Calculated properties

Task: estimate the r²SCAN + transition-state theory result for vacant O site in amorphous Ga–Zn oxide (Ga:Zn = 1:5) (model 7 (150 atoms/cell)) (remark: a learned potential made the glass; not checked against measurements; corrected for the glass's own relaxation).
Answer: base-10 logarithm of the defect diffusivity in cm²/s at 100 °C, Fermi energy at the conduction band edge, with trapping at charge 0 -21.2, base-10 logarithm of the defect diffusivity in cm²/s at 200 °C, Fermi energy at the conduction band edge, with trapping at charge 0 -17.0, base-10 logarithm of the defect diffusivity in cm²/s at 300 °C, Fermi energy at the conduction band edge, with trapping at charge 0 -14.2 and base-10 logarithm of the defect diffusivity in cm²/s at 400 °C, Fermi energy at the conduction band edge, with trapping at charge 0 -12.3

Task: estimate the HSE06 (relaxed in HSE06) + transition-state theory with r²SCAN prefactors result for H interstitial in an amorphous In-Si mixed oxide (In:Si = 5:1 by moles of metal) (model 3 (155 atoms/cell)) (remark: a learned potential made the glass; the activation energy is too high, to judge by measurements on In-Ga-Zn oxides).
Answer: base-10 logarithm of the defect diffusivity in cm²/s at 400 °C, Fermi energy at the conduction band edge, with trapping at charge -1 -12.0

Task: estimate the HSE06 + transition-state theory with r²SCAN prefactors result for H interstitial in an amorphous In-Ti mixed oxide (In:Ti = 5:1 by moles of metal) (model 5 (155 atoms/cell)) (remark: a learned potential made the glass; the activation energy is too high, to judge by measurements on In-Ga-Zn oxides).
Answer: log₁₀ Dq (cm² s⁻¹), q = +1, at 100 °C -18.1, log₁₀ Dq (cm² s⁻¹), q = +1, at 200 °C -14.4, log₁₀ Dq (cm² s⁻¹), q = +1, at 300 °C -12.1 and log₁₀ Dq (cm² s⁻¹), q = +1, at 400 °C -10.4

Q: What does HSE06 (relaxed in HSE06) + transition-state theory with r²SCAN prefactors give for interstitial H in amorphous In-Si-Zn oxide (In:Si:Zn = 3:1:2) (145-atom sample no. 1) (remark: a learned potential made the glass; the activation energy is too high, to judge by measurements on In-Ga-Zn oxides)?
A: The log₁₀ Dq (cm² s⁻¹), q = +1, at 100 °C is -18.8, the log₁₀ Dq (cm² s⁻¹), q = +1, at 200 °C is -15.1, the log₁₀ Dq (cm² s⁻¹), q = +1, at 300 °C is -12.7 and the log₁₀ Dq (cm² s⁻¹), q = +1, at 400 °C is -11.1.

Q: What does HSE06 (relaxed in HSE06) + transition-state theory with r²SCAN prefactors give for interstitial H in amorphous In-Ge oxide (In:Ge = 5:1) (155-atom sample no. 2) (remark: a learned potential made the glass; the activation energy is too high, to judge by measurements on In-Ga-Zn oxides; corrected for the glass's own relaxation)?
A: The log₁₀ Dq (cm² s⁻¹), q = +1, at 100 °C is -19.7, the log₁₀ Dq (cm² s⁻¹), q = +1, at 200 °C is -15.9, the log₁₀ Dq (cm² s⁻¹), q = +1, at 300 °C is -13.5 and the log₁₀ Dq (cm² s⁻¹), q = +1, at 400 °C is -11.8.

Task: estimate the r²SCAN + transition-state theory result for interstitial H in amorphous In-W oxide (In:W = 5:1) (165-atom sample no. 5) (remark: a learned potential made the glass; the activation energy is too high, to judge by measurements on In-Ga-Zn oxides).
Answer: base-10 logarithm of the defect diffusivity in cm²/s at 100 °C, Fermi energy at the conduction band edge, with trapping at charge -1 -15.4, base-10 logarithm of the defect diffusivity in cm²/s at 200 °C, Fermi energy at the conduction band edge, with trapping at charge -1 -12.6, base-10 logarithm of the defect diffusivity in cm²/s at 300 °C, Fermi energy at the conduction band edge, with trapping at charge -1 -10.8 and base-10 logarithm of the defect diffusivity in cm²/s at 400 °C, Fermi energy at the conduction band edge, with trapping at charge -1 -9.5

Q: What does DD-PBE0 + transition-state theory with r²SCAN prefactors give for interstitial H in amorphous In-Ga oxide (In:Ga = 1:1) (mean over samples) (remark: a learned potential made the glass; the activation energy is too high, to judge by measurements)?
A: The base-10 logarithm of the defect diffusivity in cm²/s at 100 °C, Fermi energy at the conduction band edge, with trapping at charge -1 is -20.3 and the base-10 logarithm of the defect diffusivity in cm²/s at 200 °C, Fermi energy at the conduction band edge, with trapping at charge -1 is -16.2.

Q: What does HSE06 (relaxed in HSE06) + transition-state theory with r²SCAN prefactors give for vacant O site in amorphous In–Ga oxide (In:Ga = 2:1) (model 7 (180 atoms/cell)) (remark: a learned potential made the glass; not checked against measurements; corrected for the glass's own relaxation)?
A: The log₁₀ Dq (cm² s⁻¹), q = +2, at 300 °C is -12.3 and the log₁₀ Dq (cm² s⁻¹), q = +2, at 400 °C is -10.6.

Q: What does HSE06 (relaxed in HSE06) + transition-state theory with r²SCAN prefactors give for H at an interstitial site in amorphous In-Ga-Zn oxide (In:Ga:Zn = 3:1:1 at. ratio) (averaged across samples) (remark: a learned potential made the glass; the activation energy is too high, to judge by measurements)?
A: The base-10 logarithm of the defect diffusivity in cm²/s at 100 °C, Fermi energy at the conduction band edge, with trapping at charge -1 is -18.0.

Q: What does HSE06 + transition-state theory with r²SCAN prefactors give for H at an interstitial site in amorphous In-Ga-Zn oxide (In:Ga:Zn = 1:1:2 at. ratio) (model 3 (162 atoms/cell)) (remark: a learned potential made the glass; the activation energy is too high, to judge by measurements)?
A: The log₁₀ Dq (cm² s⁻¹), q = +1, at 100 °C is -14.1, the log₁₀ Dq (cm² s⁻¹), q = +1, at 200 °C is -11.5, the log₁₀ Dq (cm² s⁻¹), q = +1, at 300 °C is -9.8 and the log₁₀ Dq (cm² s⁻¹), q = +1, at 400 °C is -8.6.

Q: What does HISS + transition-state theory with r²SCAN prefactors give for H at an interstitial site in amorphous In-Sn-Zn oxide (In:Sn:Zn = 3:1:2 at. ratio) (averaged across samples) (remark: a learned potential made the glass; the activation energy is too high, to judge by measurements on In-Ga-Zn oxides)?
A: The log₁₀ Dq (cm² s⁻¹), q = +1, at 100 °C is -17.3, the log₁₀ Dq (cm² s⁻¹), q = +1, at 200 °C is -14.0, the log₁₀ Dq (cm² s⁻¹), q = +1, at 300 °C is -11.9 and the log₁₀ Dq (cm² s⁻¹), q = +1, at 400 °C is -10.4.

Task: estimate the HSE06 (relaxed in HSE06) + transition-state theory with r²SCAN prefactors result for H at an interstitial site in amorphous In-Ga-Zn oxide (In:Ga:Zn = 5:1:6 at. ratio) (model 3 (162 atoms/cell)) (remark: a learned potential made the glass; the activation energy is too high, to judge by measurements).
Answer: log₁₀ Dq (cm² s⁻¹), q = +1, at 100 °C -17.9

Task: estimate the HSE06 (relaxed in HSE06) + transition-state theory with r²SCAN prefactors result for H at an interstitial site in amorphous In-Ga-Zn oxide (In:Ga:Zn = 5:1:3 at. ratio) (averaged across samples) (remark: a learned potential made the glass; the activation energy is too high, to judge by measurements).
Answer: base-10 logarithm of the defect diffusivity in cm²/s at 100 °C, Fermi energy at the conduction band edge, with trapping at charge -1 -19.0, base-10 logarithm of the defect diffusivity in cm²/s at 200 °C, Fermi energy at the conduction band edge, with trapping at charge -1 -15.2 and base-10 logarithm of the defect diffusivity in cm²/s at 300 °C, Fermi energy at the conduction band edge, with trapping at charge -1 -12.8

Q: What does DD-PBE0 + transition-state theory with r²SCAN prefactors give for oxygen vacancy, low-density amorphous InGaZnO4, 5.24 g/cc (model 3 (168 atoms/cell)) (remark: a learned potential made the glass; not checked against measurements; corrected for the glass's own relaxation)?
A: The log₁₀ Dq (cm² s⁻¹), q = +2, at 100 °C is -22.7, the log₁₀ Dq (cm² s⁻¹), q = +2, at 200 °C is -17.9, the log₁₀ Dq (cm² s⁻¹), q = +2, at 300 °C is -14.8 and the log₁₀ Dq (cm² s⁻¹), q = +2, at 400 °C is -12.7.

Q: What does HSE06 (relaxed in HSE06) + transition-state theory with r²SCAN prefactors give for H at an interstitial site in amorphous In-W-Zn oxide (In:W:Zn = 3:1:2 at. ratio) (averaged across samples) (remark: a learned potential made the glass; the activation energy is too high, to judge by measurements on In-Ga-Zn oxides)?
A: The base-10 logarithm of the defect diffusivity in cm²/s at 100 °C, Fermi energy at the conduction band edge, with trapping at charge -1 is -22.2, the base-10 logarithm of the defect diffusivity in cm²/s at 200 °C, Fermi energy at the conduction band edge, with trapping at charge -1 is -17.8, the base-10 logarithm of the defect diffusivity in cm²/s at 300 °C, Fermi energy at the conduction band edge, with trapping at charge -1 is -14.9 and the base-10 logarithm of the defect diffusivity in cm²/s at 400 °C, Fermi energy at the conduction band edge, with trapping at charge -1 is -12.8.

Q: What does HISS + transition-state theory with r²SCAN prefactors give for V_O in a-In-Ga-Zn-O (In:Ga:Zn = 2:1:1) (model 7 (171 atoms/cell)) (remark: a learned potential made the glass; not checked against measurements; corrected for the glass's own relaxation)?
A: The base-10 logarithm of the defect diffusivity in cm²/s at 100 °C, Fermi energy at the conduction band edge, with trapping at charge 0 is -21.4, the base-10 logarithm of the defect diffusivity in cm²/s at 200 °C, Fermi energy at the conduction band edge, with trapping at charge 0 is -17.0, the base-10 logarithm of the defect diffusivity in cm²/s at 300 °C, Fermi energy at the conduction band edge, with trapping at charge 0 is -14.1 and the base-10 logarithm of the defect diffusivity in cm²/s at 400 °C, Fermi energy at the conduction band edge, with trapping at charge 0 is -12.2.